First-principles data

Crystal, Space group, Functional, Imaginary part of the dielectric constant due to interband transitions at 3 eV, Imaginary part of the dielectric constant due to interband transitions at 5 eV
orthorhombic PTeTi, Immm, DFT (r2SCAN), 21, 8.5